Calculated properties

- AgCu4 (space group P4/mmm), (101) surface, 10.6 Å film: EAM (force field) surface energy 1.30 J m⁻²
- Sn4Co3 (space group R-3m): HSE06 computed band gap 0.00 eV
- Al3InP2Sb2 (space group R3m), bismuth at the antimony position (next to 4 Al), on 1 of 8 sublattice sites: evGW0@r2SCAN computed largest E_g near the Fermi energy 1.190 eV, computed E_gap (HOMO-LUMO) 1.190 eV
- Ta2MoMn (space group P4/mmm), (110) surface, 8.8 Å film: r2SCAN mean nearest-neighbour distance 2.599 Å, film thickness measured between the outermost atomic centers 6.752 Å, minimum interatomic distance 2.497 Å
- Ca2CuO3 (space group Immm), Y substituting for Ca, 1 in 10: optB88-vdW density of electronic states g(E) within roughly 0.4 eV on either side of the Fermi level 0.178 states/eV per atom
- FeMn3B4 (space group Pm): r2SCAN magnetic moment per atom 1.03 μB per atom
- Al2ZnPd4La (space group R-3m): r2SCAN cell parameter a 4.269 Å, c-axis length 26.73 Å
- BiHgBaNa (space group F-43m): r2SCAN formation energy per atom -0.74 eV/atom